Computed values

When molybdenum at the hafnium position in monoclinic hafnium(IV) oxide (P2$_1$/c) (net spin 1 μB at charge -3 and 0 μB at charge -4, in a metastable form at charge -3) is calculated with HSE06 (remark: one charge is never the lowest (negative U); the host also self-traps holes; such values missed their lab check), the spectral width of the emission at T = 0 K (h⁺ capture, initial q = -4) is 0.47 eV.
We ran HISS on carbon at the silicon position in α-quartz silicon(IV) oxide (P3$_2$21) (net spin 1 μB at charge -1 and 0 μB at charge -2) (remark: it has rearranged away from the named sites; one charge is never the lowest (negative U); the same atoms are lower as another defect; such values missed their lab check) and found that its spectral width of the emission at T = 0 K (h⁺ capture, initial q = -2) is 0.77 eV.
When a gold interstitial defect in diamond cubic elemental silicon (Fd$\bar{3}$m) (net spin 1 μB at charge 0 and 0 μB at charge -1, in a metastable form at charge -1) is calculated with DD-r2SCAN (remark: one charge is never the lowest (negative U); such values missed their lab check), the FWHM at 0 K of the luminescence from electron capture by a centre of charge 0 is 0.04 eV and the spectral width of the emission at T = 0 K (h⁺ capture, initial q = -1) is 0.04 eV.
When a titanium interstitial defect in β-trisilicon tetranitride (P6$_3$/m) (net spin 1 μB at charge -1 and 0 μB at charge -2) is calculated with DD-r2SCAN (remark: one charge is never the lowest (negative U); a lower electronic state was found; such values missed their lab check), the spectral width of the emission at T = 0 K (h⁺ capture, initial q = -2) is 0.63 eV.
We ran r2SCAN on nickel at the silicon position in 3C-carborundum (net spin 0 μB at charge +2 and 1 μB at charge +1) (remark: such values missed their lab check) and found that its FWHM at 0 K of the luminescence from electron capture by a centre of charge +2 is 0.28 eV.
We ran HSE06 on gallium on the nitrogen site in wurtzite gallium mononitride (P6$_3$mc) (net spin 3 μB at charge +1 and 2 μB at charge 0) (remark: such values missed their lab check) and found that its spectral width of the emission at T = 0 K (h⁺ capture, initial q = 0) is 0.38 eV.
We ran HSE06 on carbon at the nitrogen position in wurtzite aluminium nitride (net spin 2 μB at charge +1 and 1 μB at charge 0) (remark: such values missed their lab check) and found that its FWHM at 0 K of the luminescence from electron capture by a centre of charge +1 is 0.55 eV.
When Si on Zr's site in monoclinic ZrO2 (P21/c) (net spin 0 μB at charge 0 and 1 μB at charge -1, in a metastable form at charge -1) is calculated with DD-r2SCAN (remark: the host also self-traps holes; such values missed their lab check), the spectral width of the emission at T = 0 K (h⁺ capture, initial q = -1) is 0.55 eV.
When silicon at the gallium position paired with a vacancy on the arsenic sublattice in ZB gallium monoarsenide (net spin 1 μB at charge +1 and 0 μB at charge 0) is calculated with HSE06 (remark: one charge is never the lowest (negative U); such values missed their lab check), the FWHM at 0 K of the luminescence from electron capture by a centre of charge +1 is 0.19 eV.